- ordered CdTe₀.₅Se₀.₅ (space group P-4m2): PBEsol mixing enthalpy with respect to F-43m CdTe and F-43m CdSe 13.55 meV atom⁻¹
- Cd4TeSe3 (space group P-43m): PET-MAD-S 1.6+D3(BJ) (machine-learned potential) mixing enthalpy with respect to F-43m CdTe and F-43m CdSe 10.94 meV atom⁻¹
- ordered CdTe₀.₇₅Se₀.₂₅ (space group P-43m): PET-MAD-S 1.6+D3(BJ) (machine-learned potential) mixing enthalpy with respect to F-43m CdTe and F-43m CdSe 9.319 meV atom⁻¹